Computed values

compound & symmetry & method & result & experimental value \\
\hline
CsLaCdTe3 & Cmcm & HSE & computed lowest direct bandgap 2.45 eV & - \\
tetragonal AlInNa$_2$Te$_4$ & I$\bar{4}$ & HSE & computed lowest direct bandgap 2.54 eV & - \\
chalcopyrite ZnSnP2 & I-42d & HSE & computed lowest direct bandgap 1.74 eV; computed E$_g$ (with SOC) 1.70 eV & band gap = 1.66 eV, band gap = 1.45 eV (chalcopyrite, 300 K, direct, undoped) \\
orthorhombic ZnCu$_2$Br$_2$Cl$_2$ & Fmm2 & HSE & computed lowest direct bandgap 3.05 eV & - \\